Calculated properties

Q: What does HSE06 give for the (10-10) surface plane of LaPdGa (P-62m) (6.2-Å-thick slab)?
A: The E_vac − E_F is 2.32 eV.

Task: estimate the r2SCAN result for a (100)-oriented film of Zr2Co2Sn (film thickness ~11 Å, plane indexed on the ordered lattice, Fe replacing the outermost Co atoms) (remark: doubtful).
Answer: E_vac − E_F 3.55 eV

Q: What does r2SCAN give for the (001) surface plane of RhCo3Ni2Al6 (C2/m) (6.1-Å-thick slab) (remark: doubtful)?
A: The E_vac − E_F is 4.84 eV.

Task: estimate the r2SCAN result for the (110) surface of ZrNi5Al4 (P4/mmm) (6.1 Å film).
Answer: E_vac − E_F 4.41 eV

Task: estimate the HSE06 result for a (001)-oriented film of YCoAl2 (~14 Å thick).
Answer: E_vac − E_F 3.98 eV

Q: What does HSE06 give for the (11-20) surface plane of ZrTiAs2 (P-3m1) (9.2-Å-thick slab)?
A: The E_vac − E_F is 4.02 eV.

Task: estimate the r2SCAN result for a (010)-oriented film of Sc3In2Se6 (approximately 12 Å thick, indexed in the unit cell of the ordered structure).
Answer: E_vac − E_F 4.98 eV

Q: What does HSE06 give for the (110) surface of Au5AgZn4 (P4/mmm) (8.6 Å film)?
A: The E_vac − E_F is 4.66 eV.